Computed values

Task: estimate the rev-vdW-DF2//r²SCAN+rVV10 result for the reaction [C4H11O3P]* + Ru(tmm)(CO)3 → [C4H11O3P]Ru(tmm)(CO)2* + CO (Ru(tmm)(CO)3 = tricarbonyl(trimethylenemethane)ruthenium) at a full inhibitor layer of butylphosphonic acid (bound by BuPO3H2 → PC4H10O3* + ½ H2; 5.4 per nm²), less one molecule per cell, on bare W(110) (1.48 nm² cell) (remark: not checked against measurements; a structure isn't fully relaxed; from a constrained structure, not a true saddle; the reference layer relaxed to a lower form).
Answer: transition-state energy relative to the separated reactants 3.87 eV and activation barrier relative to the adsorbed state 4.22 eV

Task: estimate the HSE06-D3(BJ)//r²SCAN+rVV10 result for the reaction O-H* + MoF6 → O-MoF5* + HF at a full inhibitor layer of butylphosphonic acid (bound by BuPO3H2 + OH* → PC4H10O3* + H2O; 3.4 per nm²) on amorphous SiO2 with 4.1×10¹⁴ OH/cm² (cell footprint 1.45 nm²) (remark: not checked against measurements; one patch of a glass that a learned potential made; the slab has a lower form).
Answer: transition-state energy relative to the separated reactants 2.17 eV, activation barrier relative to the adsorbed state 2.80 eV, adsorbed-product state energy with respect to the isolated reactants 1.56 eV and reaction energy including product desorption, relative to the separated reactants 1.38 eV

Task: estimate the rev-vdW-DF2//r²SCAN+rVV10 result for the reaction N-H* + Hf(OtBu)4 → N-Hf(OtBu)3* + tBuOH (Hf(OtBu)4 = tetrakis(tert-butoxo)hafnium) at a full inhibitor layer of butanal (bound by butanal → C4H8O*; 0.9 per nm²) on amorphous Si3N4 with 4.3×10¹⁴ cm⁻² NH2 and 4.3×10¹⁴ cm⁻² NH (cell footprint 1.16 nm²) (remark: not checked against measurements; an unconfirmed saddle; its edge-sharing tetrahedra may be unusually reactive; one patch of a glass that a learned potential made; the slab has a lower form).
Answer: transition-state energy relative to the separated reactants -0.43 eV and ΔE_TS = E_TS(with inhibitor) − E_TS(without inhibitor), best site on each surface 0.21 eV

Task: estimate the rev-vdW-DF2//r²SCAN+rVV10 result for the reaction HfI4 → HfI3* + I* at a full inhibitor layer of trimethoxy(propyl)silane (bound by Si(nPr)(OMe)3 → SiC6H15O3* + ½ H2; 1.9 per nm²) on bare Ru(0001) (1.57 nm² cell) (remark: not checked against measurements; the inhibitors move aside, over an unknown barrier; the top may be a constrained point on the way into the layer).
Answer: transition-state energy relative to the separated reactants -0.53 eV and ΔE_TS = E_TS(with inhibitor) − E_TS(without inhibitor), best site on each surface 4.40 eV